Computed values

Task: estimate the r2SCAN result for a neutral Sn antisite on the Ge site in tetragonal Sr<sub>2</sub>SnGe<sub>2</sub> in P4/mbm (periodic cell with 30 atoms) (remark: doubtful: the cell's symmetry or starting geometry may have kept it from a lower structure).
Answer: average outward movement of the atoms coordinating the defect site 0.101 Å and max. displacement of host atoms 0.101 Å

Task: estimate the r2SCAN result for orthorhombic ZrAuCu<sub>2</sub>Ni<sub>2</sub> in Imm2 (remark: doubtful: the average over energy may be far from the value at the Fermi level itself, and can even change the other way).
Answer: near-Fermi-level density of states (DOS, window half-width ≈ 0.4 eV) 0.533 states/eV per atom

Task: estimate the r2SCAN result for the (001) monoclinic Ag<sub>3</sub>Al surface in C2/c (slab thickness = 4.7 Å).
Answer: work function φ 4.45 eV

Q: What does HSE06 give for a neutral O vacancy (next to 2 Be) in Cs2BeO2 in C2/m (30-atom cell, from the pure elements) (remark: doubtful: it includes the strain energy of another functional's geometry)?
A: The E<sub>form</sub> is 5.88 eV.

Task: estimate the vdW-DF-C09 result for an In substitutional on Si (4-fold site) in cubic Co<sub>3</sub>Si<sub>7</sub> in Im-3m (1-in-28 replacement) (remark: doubtful: it includes the strain energy of another functional's geometry).
Answer: substitution energy E<sub>sub</sub> 1.00 eV

Task: estimate the SevenNet-l3i5 (machine-learned potential) result for cubic ordered Hf<sub>0.75</sub>Zr<sub>0.25</sub>CoNiIn in P-43m.
Answer: bulk modulus K 148 GPa

Task: estimate the HSE06 result for a Ga substitutional on B in tetragonal BaIr<sub>2</sub>BP in I4mm (1-in-5 replacement).
Answer: near-Fermi-level density of states (DOS, window half-width ≈ 0.4 eV) 0.201 states/eV per atom

Q: What does PBEsol give for the (100) orthorhombic In<sub>2</sub>AlNP<sub>2</sub> surface in Imm2 (slab thickness = 9.4 Å)?
A: The conduction band minimum below the vacuum level is 4.30 eV.